We ran r²SCAN+rVV10 on a surface N atom (bonded to H and Si, and to C of the adsorbate; 0.5 Å below the adsorbate-free surface's top heavy atom) beside reacted 3-hexyne (inserted into a surface Si-N bond) on amorphous Si3N4 with 4.3 NH2 and 4.3 NH per nm² (coverage 0.86 per nm²) (remark: one small patch, and a learned potential made the glass; the surface is metastable, as it has a lower form; other products may be lower) and found that its interatomic distance between bonded N and H atoms is 1.01 Å, its interatomic distance between bonded N and Si atoms is 1.74 Å and its N–C bond length to the adsorbate is 1.38 Å.